Crystal  Case  Functional  Interatomic distance r(Si-O) for the bond to the departing group [Å]  Imaginary frequency (absolute value) [cm⁻¹]
second transition state in the aqueous cleavage of the Si-O bond of Si(NHSiH3)2(OH)-OSiH3 (a cluster model of silicon oxynitride) by water (helped by H3PO4)  3 further explicit waters, etchant at 1 mol/L, associative path; at this point: H transfer  B3LYP-D4/C-PCM  1.655  592
second activated complex formed as water breaks the Si–O bond of Si(OSiH₃)₂(OCH₃)-OSiH₃ (a cluster mimicking SiO₂) with the help of H₃PO₄ in an aqueous medium  3 further explicit waters, etchant at 1 mol/L, associative path; at this point: H transfer  B3LYP-D4/C-PCM  1.630  405